BaScLiSSe2 in Cmcm, -1% biaxial strain in the (100) plane by r2SCAN -> a-axis length 4.119 Å, cell length b 13.63 Å, length of lattice vector c 9.919 Å, crystal density 4.524 g cm⁻³, average distance from each atom to its closest neighbor 2.571 Å, shortest center-to-vertex distance in the S coordination polyhedron 2.359 Å
Ca3BSbO3 in #194 by PBEsol -> birefringence (ne − no) -0.126
SnGe5P6 in #8 by r²SCAN+D3(BJ) -> formation energy 0.02 eV atom⁻¹
Cu2ZnSiO4 in #82 by r2SCAN -> formation energy -1.59 eV atom⁻¹
Nb5Pt in #65 by LDA -> calculated band-gap energy 0.00 eV
BaPb3S4 in Cmmm, +1.6% uniaxial strain along [010], other dimensions held by r2SCAN (remark: without LO-TO splitting) -> maximum zone-center phonon frequency (no LO-TO splitting) 248 cm⁻¹
h-BN in #194, shear strain of +3.6% between the [11-20] and [0001] directions by LDA -> softest optical mode frequency at q = 0 (negative if unstable) 50.34 cm⁻¹
ordered Sr0.5Ca0.5YAu2Zn2 in #12, biaxially strained by -2.4% in the (001) plane by r2SCAN -> mean atomic volume 21.7 Å³/atom
ordered CsAgSe0.5Te0.5 in #99 by mBJ (remark: doubtful) -> direction-averaged hole mass mh (harmonic mean) 0.792 m₀
YSbO4 in Cmmm by LDA -> calculated minimum direct band gap 1.538 eV
AgGa3P2Se2 in #115 by r2SCAN -> mean atomic volume 22.5 Å³/atom
Nb5Mo3 in #123 by SevenNet-l3i5 (machine-learned potential) -> mean atomic volume 17.4 Å³/atom